Simulation summary

At the DFT-r2SCAN level, Bi2VTi4 [I4/mcm, tetragonal] shows a L* of 78, a redness (a*) of 0.00, a CIE b* of 3 and a CIELAB chroma C* of 3.
According to DFT-r2SCAN, La2Th [I4/mmm] has a L* of 89, a redness (a*) of 0.00, a CIE b* of -1 and a CIELAB chroma C* of 1.
According to r2SCAN+rVV10, Ir3Te8 [R-3] has a L* of 74, a redness (a*) of 1, a CIE b* of -1 and a CIELAB chroma C* of 2.
According to DFT-r2SCAN, SrZn5 [Cmcm] has a L* of 83, a redness (a*) of -5, a CIE b* of 1 and a CIELAB chroma C* of 5.
At the r2SCAN+rVV10 level, Pt2Te [Cmcm, orthorhombic] shows a L* of 79, a redness (a*) of 1, a CIE b* of 2 and a CIELAB chroma C* of 3.
At the r2SCAN+rVV10 level, HfAg2Na2Te4 [C2/m, monoclinic] shows a L* of 67, a redness (a*) of -2, a CIE b* of 9 and a CIELAB chroma C* of 9.
At the DFT-r2SCAN level, HfTaC2 [R-3m] shows a L* of 58, a redness (a*) of 9, a CIE b* of -6 and a CIELAB chroma C* of 11.
According to DFT-r2SCAN, Fe2ScBP [I4mm, tetragonal] has a L* of 76, a redness (a*) of 1, a CIE b* of 1 and a CIELAB chroma C* of 2.
According to r2SCAN+rVV10, TiBiS2 [P3m1, trigonal] has a L* of 72, a redness (a*) of 2, a CIE b* of -3 and a CIELAB chroma C* of 4.
At the DFT-r2SCAN level, Nb3B2As [P63/mmc, hexagonal] shows a L* of 76, a redness (a*) of 0.00, a CIE b* of 2 and a CIELAB chroma C* of 2.
According to DFT-r2SCAN, Co2ScAs2 [P4/nmm, tetragonal] has a L* of 77, a redness (a*) of -2, a CIE b* of 3 and a CIELAB chroma C* of 4.
At the DFT-r2SCAN level, CaLaPt2Zn4 [Amm2] shows a L* of 79, a redness (a*) of 3, a CIE b* of 3 and a CIELAB chroma C* of 5.
According to DFT-r2SCAN, SnAgMg2 [P4/mmm, tetragonal] has a L* of 92, a redness (a*) of -5, a CIE b* of 7 and a CIELAB chroma C* of 8.
At the DFT-r2SCAN level, AuAg6 [R-3m, rhombohedral] shows a L* of 98, a redness (a*) of -5, a CIE b* of 11 and a CIELAB chroma C* of 12.
According to DFT-r2SCAN, PtSn4-type Sn4Ir has a L* of 81, a redness (a*) of -1, a CIE b* of -1 and a CIELAB chroma C* of 2.
According to r2SCAN+rVV10, Y3Ca2Te6 [C2/m, monoclinic] has a L* of 58, a redness (a*) of -3, a CIE b* of -12 and a CIELAB chroma C* of 12.